Calculated properties

formula & space group & method & result \\
\hline
K3GaP2O8 & C2/m & MACE-MPA-0 (machine-learned potential) & mean atomic volume 13.7 Å^3/atom \\
Sr3AsClBr2 & P4/mmm & HSEsol & C13 8.92 GPa; C33 81.85 GPa; C44 14.59 GPa; νH 0.238; longitudinal acoustic velocity (polycrystalline average) 4.064 km s⁻¹; aggregate shear-wave velocity VS 2.383 km s⁻¹ \\